{"compound": "palladium bromide PdBr", "space_group": "R-3m", "method": "r2SCAN+rVV10", "energy of formation [eV per atom]": -0.27}
{"compound": "YBS3O12", "space_group": "C2/c", "system": "Ge-for-B substitution", "method": "r2SCAN with HSE06 band edges", "transition level above valence band (+1/-1) [eV]": 3.51, "transition level below conduction band (+1/-1) [eV]": 4.06}
{"compound": "GaAlF6", "space_group": "R-3", "system": "Ga vacancy, in the growth that favours it most", "method": "r2SCAN with HSE06 band edges", "formation energy with Fermi level in mid gap [eV]": 3.80}
{"compound": "AgRb2AsS4", "space_group": "P-1", "system": "(001)-oriented surface, top layer Ag, then 2 S, from the bulk band edges", "method": "r2SCAN+rVV10", "electron affinity [eV]": 2.79}